{"formula": "Mo2N (dimolybdenum nitride)", "sg": "#141", "case": "Os substitutional on N (Os_N)", "xc": "DFT (r2SCAN)", "Bader charge on Os [e]": -1.09, "μ(Os) [μ_B]": 0, "relaxation volume ΔV_rel [Å^3]": 18.4, "minimum Os-Mo distance [Å]": 2.29, "minimum Os-N distance [Å]": 2.74}